{"compound": "Pb4CdTe5", "space_group": "No. 12", "system": "aluminum on the lead site (site 2 of 2), 1 out of 12", "method": "PBEsol", "calculated largest energy gap near the Fermi level [eV]": 0.213, "calculated highest occupied to lowest unoccupied eigenvalue gap [eV]": 0.000}
{"compound": "Ru2CoNi3", "space_group": "No. 156", "method": "PET-OMat-S (machine-learned potential)", "Voigt–Reuss–Hill shear modulus [GPa]": 97.09, "modulus of elasticity (Hill average) [GPa]": 253.8, "elastic tensor component C11 [GPa]": 370.6, "elastic tensor component C12 [GPa]": 162.8, "elastic tensor component C13 [GPa]": 131.0, "elastic tensor component C33 [GPa]": 381.8}
{"compound": "Mg4As7P", "space_group": "No. 1", "method": "HSE06", "formation energy per atom [eV per atom]": -0.40}
{"compound": "YPdBC", "space_group": "No. 129", "method": "PET-MAD-S 1.6 (machine-learned potential)", "bulk elastic modulus [GPa]": 148}
{"compound": "AgMnO2", "space_group": "No. 12", "method": "PBEsol", "remark": "not the ground state", "density of states within about 0.2 eV of the Fermi energy [states/eV per atom]": 0.185, "⟨vF⟩ [10⁵ m/s]": 2.181, "near-EF spin polarization [%]": 18.95, "maximum atom-resolved spin moment [μB]": 3.309}
{"compound": "MnCo2Sn", "space_group": "No. 123", "system": "germanium on the tin site, 12.5% Ge doping", "method": "PBEsol+DMFT", "largest paramagnetic-state d-shell local moment at long times [μB]": 3.527, "maximum equal-time d-shell moment [μB]": 3.680}
{"compound": "MgHg2S3", "space_group": "Cm", "method": "r²SCAN", "calculated bandgap [eV]": 0.82}
{"compound": "InGa2AlS6", "space_group": "No. 15", "system": "(001)-oriented surface, d_slab = 6.2 Å", "method": "r²SCAN", "CBM depth below vacuum [eV]": 4.20}
{"compound": "Rh2CoAl", "space_group": "No. 156", "system": "(11-20)-oriented surface, d_slab = 8.0 Å", "method": "PBEsol", "density of states within about 0.2 eV of the Fermi energy [states/eV per atom]": 1.229, "near-EF spin polarization [%]": -13.96, "maximum atom-resolved spin moment [μB]": 1.484}
{"compound": "Zr2Zn3", "space_group": "P4/mbm", "system": "neutral Zn vacancy (4-fold site), 30-atom cell", "method": "r2SCAN+SOC", "density of states within about 0.4 eV of the Fermi energy [states/eV per atom]": 0.485}
{"compound": "CaNiSb2", "space_group": "No. 129", "system": "(100)-oriented surface, d_slab = 10.8 Å", "method": "r²SCAN", "specific surface energy [J m-2]": 0.76}
{"compound": "CaMnCl4", "system": "two-dimensional (2D) nanosheet", "method": "r²SCAN", "VBM depth below vacuum [eV]": 7.05}
{"compound": "BeZnS2", "system": "slab model of the (11-20) surface, t_film ≈ 7 Å, surface ∥ parent {110}_cubic, outermost S → O", "method": "TASK", "calculated bandgap [eV]": 4.19}
{"compound": "rhombohedral LaCuO3", "system": "indium on the copper site, 1 out of 8", "method": "r²SCAN", "density of states within about 0.4 eV of the Fermi energy [states/eV per atom]": 0.257}
{"compound": "K2MgH3F", "space_group": "No. 71", "method": "PBEsol", "electron band mass [m₀]": 0.52}
{"compound": "NpPd5Al2", "space_group": "No. 69", "system": "neutral vacant palladium site (12-fold site), 32-atom cell, μi = μi(pure element)", "method": "PET-OMat-S (machine-learned potential)", "ΔEf [eV]": 1.65}
{"compound": "PtSbTe", "space_group": "P213", "system": "Cu substituting for Pt, 1 in 8", "method": "HSE06", "substitutional energy [eV]": 1.04}
{"compound": "Ba3RhC3N3", "space_group": "P63/m", "system": "B substituting for C, 1 in 12", "method": "r²SCAN", "remark": "doubtful: the moment doesn't fit the electron count, so bands are partly filled on this k-mesh", "total spin magnetic moment of the cell [μB]": 0.875, "maximum atom-resolved spin moment [μB]": 0.073}
{"compound": "Hf3Mn2Pd", "space_group": "No. 123", "system": "(110)-oriented surface, d_slab = 9.0 Å", "method": "r²SCAN", "average distance from each atom to its closest neighbor [angstrom]": 2.711, "film thickness measured between the outermost atomic centers [angstrom]": 7.677, "minimum atomic pair distance r_min [angstrom]": 2.670}
{"compound": "Au6GeBi2", "space_group": "P-3m1", "method": "PBEsol", "density of states within about 0.2 eV of the Fermi energy [states/eV per atom]": 0.337}
{"compound": "Ba3Li2ZnCd3Ga6", "space_group": "No. 5", "method": "r²SCAN", "density of states within about 0.4 eV of the Fermi energy [states/eV per atom]": 0.504, "mixing energy relative to BaZnCdGa2 and BaLiCdGa2 in the Imm2 structure [meV/atom]": -0.390}
{"compound": "MgTi5N6", "space_group": "C2/m", "method": "r²SCAN", "unit-cell edge length a [angstrom]": 5.189, "unit-cell edge length b [angstrom]": 8.978, "c-axis length [angstrom]": 5.191}
{"compound": "ScTiCu4Al2", "space_group": "No. 123", "system": "neutral vacant copper site, 32-atom cell, μi = μi(pure element)", "method": "MACE-MPA-0 (machine-learned potential)", "ΔEf [eV]": 0.91}
{"compound": "MoRh4Pt4", "space_group": "No. 139", "method": "SevenNet-0 (machine-learned potential)", "formation energy per atom [eV per atom]": -0.15}